Calculations on K3P (P63/mmc, #194) (applied [1-100]–[0001] shear of +1.8%) with DFT-LDA yield an energy relative to the unstrained cell of 0.197 meV/atom and a shear stress of 0.109 GPa.